DFT results

HfO2 [Pca21], K on Hf's site; DD-RSH-CAM; distance from the K atom to its nearest neighbour, O (charge -2): 2.29 Å; displacement of the K atom from the lattice site (charge -2): 0.16 Å; distance from the K atom to its nearest neighbour, O (charge -3): 2.28 Å; displacement of the K atom from the lattice site (charge -3): 0.09 Å
zirconia [Pca21], K dopant on a Zr site (KZr); HSE (remark: this charge state isn't settled); distance from the K atom to its nearest neighbour, O (charge +3): 2.41 Å; displacement of the K atom from the lattice site (charge +3): 0.63 Å; distance from the K atom to its nearest neighbour, O (charge 0): 2.40 Å; displacement of the K atom from the lattice site (charge 0): 0.41 Å; distance from the K atom to its nearest neighbour, O (charge -1): 2.40 Å; displacement of the K atom from the lattice site (charge -1): 0.37 Å
monoclinic gallium oxide, K interstitial defect (K_i); DD-RSH-CAM; distance from the K atom to its nearest neighbour, O (charge +1): 2.17 Å
Si2ON2 [Cmc21], K on Si's site; r²SCAN; distance from the K atom to its nearest neighbour, O (charge -2): 2.32 Å; displacement of the K atom from the lattice site (charge -2): 2.20 Å; distance from the K atom to its nearest neighbour, O (charge -3): 2.32 Å; displacement of the K atom from the lattice site (charge -3): 2.13 Å